Computed values

When an In atom (neighbours O at 2.05, 2.13, 2.19 and 2.26 Å; H at 1.82 Å; nearest metal In at 3.03 Å; 1.82 Å from the defect) at an O vacancy holding one H (charge +1; as H on metal; the missing O was bonded to 3 In and 1 Ga; nearest metals In at 2.0 Å, In at 2.2 Å, In at 2.3 Å, Ga at 2.8 Å and Zn at 3.2 Å) in In-Ga-Zn oxide (amorphous, 3:1:2 metal atomic ratio) is calculated with HSE06 on r²SCAN geometries (remark: such values missed their lab check, which had only other elements; a learned potential made the glass), the quadrupole coupling C_Q of ¹¹⁵In is -225 MHz and the field-gradient asymmetry η is 0.20.
When an In atom (bonded to 5 O; 3.73 Å from the defect) at interstitial H (charge -1; as a hydroxyl; nearest metals Zn at 2.5 Å, Zn at 2.6 Å, Ga at 2.7 Å, In at 2.8 Å and Ga at 3.0 Å) in In-Ga-Zn oxide (amorphous, 2:1:1 metal atomic ratio) is calculated with HSE06 on r²SCAN geometries (remark: such values missed their lab check, which had only other elements; a learned potential made the glass; the structure isn't a minimum in HSE06; metals trap two of the electrons, and in HSE06 such forms are almost never as stable as charge +1; includes a lasting rearrangement of the glass), the quadrupole coupling C_Q of ¹¹⁵In is -260 MHz.
We ran DFT (r2SCAN) on an In atom (bonded to 6 O; 3.94 Å from the defect) at interstitial H (charge -1; as H on metal; nearest metals Ga at 1.6 Å, Zn at 1.8 Å, Zn at 2.9 Å, Ga at 3.1 Å and Zn at 3.5 Å) in amorphous form of InGaZnO4 (remark: such values missed their lab check, which had only other elements; a learned potential made the glass; usually not the lowest form at this charge; includes a lasting rearrangement of the glass) and found that its quadrupole coupling C_Q of ¹¹⁵In is -208 MHz and its field-gradient asymmetry η is 0.87.
When an In atom (bonded to 4 O; to 5 O without the defect; 2.49 Å from the defect) at an O vacancy holding one H (charge +1; as H on metal; the missing O was bonded to 1 In, 1 Ga and 1 Zn; nearest metals Ga at 1.8 Å, Zn at 2.0 Å, In at 2.5 Å, Zn at 3.3 Å and In at 3.8 Å) in In-Ga-Zn oxide (amorphous, 5:1:6 metal atomic ratio) is calculated with HSE06 on r²SCAN geometries (remark: such values missed their lab check, which had only other elements; a learned potential made the glass; the sign means little, as η is near 1), the quadrupole coupling C_Q of ¹¹⁵In is -269 MHz.
When an In atom (bonded to 6 O at 2.05 to 2.51 Å) in In-Ga-Zn oxide (amorphous, 4:2:3 metal atomic ratio) (pristine structure from quench run 2) is calculated with r²SCAN with semicore states (remark: such values missed their lab check, which had only other elements; a learned potential made the glass), the quadrupole coupling C_Q of ¹¹⁵In is 347 MHz.
When an In atom (bonded to 6 O at 2.19 to 2.26 Å) in amorphous form of In2O3 (pristine structure from quench run 3) is calculated with r²SCAN with semicore states (remark: such values missed their lab check, which had only other elements; a learned potential made the glass), the quadrupole coupling C_Q of ¹¹⁵In is -88 MHz.
When an In atom (bonded to 6 O at 2.11 to 2.31 Å) in In-Ga-Zn oxide (amorphous, 4:1:1 metal atomic ratio) (pristine structure from quench run 2) is calculated with r²SCAN with semicore states (remark: such values missed their lab check, which had only other elements; a learned potential made the glass), the quadrupole coupling C_Q of ¹¹⁵In is 260 MHz.
We ran DFT (r2SCAN) on an In atom (bonded to 6 O at 2.10 to 2.36 Å) in a-InZnO (In:Zn = 1:1) (pristine structure from quench run 1) (remark: such values missed their lab check, which had only other elements; a learned potential made the glass; the sign means little, as η is near 1) and found that its quadrupole coupling C_Q of ¹¹⁵In is 157 MHz and its field-gradient asymmetry η is 0.95.